First-principles data

- USbSe (P4/nmm): PBEsol density of states within about 0.2 eV of the Fermi level 2.056 states/eV per atom, spin polarisation near the Fermi level 83.03 %, largest spin moment on one atom 2.391 μB; vs experiment: ordered moment 1.5 μB (ZrSiS type, for U)
- LuMn6Se8 (Fm-3m), -1% uniaxial strain along [111]: HSE06 (remark: not the ground state) net moment 1.93 μB/atom
- Pd4In3 (R-3), +2.25% uniaxial strain along [1-100]: HSE12s calculated band gap 0.00 eV
- SrZrO3 (R-3c): v2-sregTM calculated smallest direct gap 3.961 eV
- V6Ga2C (I4/mmm): optPBE-vdW density of states within about 0.2 eV of the Fermi level 0.878 states/eV per atom
- Ir5Si3 (Cmmm): PET-OMat-S (machine-learned potential) (remark: without LO-TO splitting) top optical phonon 446 cm-1
- HfMnAuRh (F-43m): PBEsol net moment 1.08 μB/atom
- Sr4PBiS (I4mm): HSE06 volume 35.3 Å³/atom
- ZnSiPSb (Cc): PBEsol calculated smallest direct gap 0.758 eV
- Sc3Co2Zn (P4/mmm): PET-OMat-S (machine-learned potential) (remark: not the ground state) energy of formation -0.37 eV/atom
- Ir4Cd3Si (I4/mmm): PET-MAD-S 1.6 (machine-learned potential) bulk modulus 181 GPa
- RuPt8 (I4/mmm): PBEsol volume 14.8 Å³/atom
- monoclinic AlNbO4, +4.5% shear strain between [100] and [010]: HSE06 calculated smallest direct gap 5.447 eV, hole mass (harmonic mean over directions) 2.826 m_e, energy relative to the unstrained cell 4.891 meV/atom, shear stress 2.992 GPa
- SbGaO2Se (P4mm), +0.75% biaxial strain in the (001) plane: PBEsol+D3(BJ) volume 16.2 Å³/atom
- ε-Fe3Ge, spins parallel: r2SCAN net moment 1.96 μB/atom; vs experiment: Fe3Ge (Ni3Sn type, P63/mmc): saturation moment per atom 1.43 μB
- α′-Ag3In (Pm-3m), +3.6% uniaxial strain along [111]: r2SCAN density of states within about 0.2 eV of the Fermi level 0.290 states/eV per atom, mean Fermi velocity 12.74 10⁵ m/s, energy relative to the unstrained cell 7.418 meV/atom, uniaxial stress, positive in tension 3.201 GPa
- spinel ZnGa2O4 (Fd-3m): HSE06 mean electron mass 0.27 m_e
- WMoPd4 (P4/mmm): r2SCAN lattice constant a 2.752 Å, lattice constant c 11.93 Å, density 12.97 g/cm³, mean distance to the nearest neighbour 2.745 Å, shortest distance from Mo to its first shell of neighbours 2.744 Å, longest distance from Mo to its first shell of neighbours 2.752 Å
- PbZnOTe (P63mc): GW (G0W0 from PBEsol) calculated smallest direct gap 2.405 eV
- ordered GeZr0.5Ti0.5O3 (Pm), on the lattice of Ge2HfZrO6: LAK calculated smallest direct gap 2.893 eV
- Mg5Zr3 (I4/mmm), -1.5% biaxial strain in the (001) plane: PBEsol volume 21.3 Å³/atom
- SrMoO3 (Imma), +1.5% uniaxial strain along [001], other dimensions held: r2SCAN (remark: doubtful) density of states within about 0.2 eV of the Fermi level 0.412 states/eV per atom
- Pr2Zr2O5S2 (I4/mmm), +3% biaxial strain in the (001) plane: r2SCAN volume 18.1 Å³/atom
- CuInSn (F-43m), +2% uniaxial strain along [100], other dimensions held: MVS density of states within about 0.2 eV of the Fermi level 0.333 states/eV per atom, mean Fermi velocity 11.52 10⁵ m/s